Calculations on the MgPd2(001) surface (Pnma) (12.2-Å-thick slab) with r²SCAN yield a γ_surf of 1.51 J/m². With r²SCAN, we obtain for a neutral W vacancy defect in ZrTa2WC4 (I-4m2) (32-atom host supercell, chemical potentials taken from the elemental phases) a formation energy E_f of 2.28 eV. With PBEsol, we obtain for the TiIrGe(11-20) surface (P-6m2) (4.2-Å-thick slab) an electronic density of states near the Fermi level (within about 0.2 eV) of 1.084 states/eV per atom. With HSEsol+SOC, we obtain for the Ca2Ag(100) surface (I4/mcm) (14.8-Å-thick slab) an electronic density of states near the Fermi level (within about 0.2 eV) of 0.666 states/eV per atom. With r²SCAN, we obtain for Pb3Se2Br2 (P-1) a hole effective mass (harmonic mean over directions) of 0.386 m0. With r²SCAN, we obtain for InGaZnO4 (Cm) an average volume per atom of 11.7 Å³ per atom. With evGW0@PBEsol, we obtain for AgHg3SbO6 (R-3c) a calculated bandgap energy of 2.07 eV. Calculations on Fe replacing Mn in Mn2Cr3GaS8 (R-3m) (substituted fraction x = 1/4) with r²SCAN yield a lattice parameter a of 7.127 Å, a c-axis length of 17.54 Å, an average nearest-neighbor distance at the 4-coordinate dopant site of 2.328 Å and an atomic volume change ΔΩ/Ω0 of -1.000 %. With r²SCAN, we obtain for Ni replacing Zn (site 1 of 3) in Sr2Pt3Zn4In (C222) (substituted fraction x = 1/12) a lattice parameter a of 5.920 Å, a lattice parameter b of 5.966 Å, a c-axis length of 11.37 Å, an average nearest-neighbor distance at the 4-coordinate dopant site of 2.548 Å and an atomic volume change ΔΩ/Ω0 of -0.875 %. Calculations on In2Se5 (C2/m) with r2SCAN+D3(BJ) yield an E_f of -0.43 eV per atom. With r2SCAN+rVV10, we obtain for Ge replacing Sb in Y3SbO7 (Cmcm) (substituted fraction x = 1/4) a calculated largest Eg near the Fermi energy of 3.881 eV and a calculated gap between the highest occupied and lowest unoccupied levels of 0.055 eV. With HSE06, we obtain for Ag3Al (P-6m2) (remark: doubtful: it includes the strain energy of another functional's geometry) an E_f of -0.03 eV per atom.